With ωB97X-D3(BJ), we obtain for gaseous Rh(acac)(C2H4)⁻ (doublet, anion of: (acetylacetonato)(ethylene)rhodium) a net Hirshfeld charge on the Rh atom of 0.16 e, a stockholder (Hirshfeld) charge of the coordinated acetylacetonate of -0.63 e, a Hirshfeld partial charge on the coordinated ethylene of -0.53 e, a Rh Hirshfeld spin population of 0.93, a Hirshfeld spin population on the acetylacetonato ligand of 0.03 and a Hirshfeld spin population on the ethylene ligand of 0.05.
Calculations on gaseous Rh(allyl)3⁺ (doublet, cation of: tris(allyl)rhodium) with ωB97X-D3(BJ) yield a net Hirshfeld charge on the Rh atom of 0.44 e, a least positive Hirshfeld charge on one allyl ligand of 0.18 e, a most positive Hirshfeld charge on one allyl ligand of 0.20 e, a Rh Hirshfeld spin population of 0.29, a lowest Hirshfeld spin population on one allyl ligand of 0.11 and a highest Hirshfeld spin population on one allyl ligand of 0.41.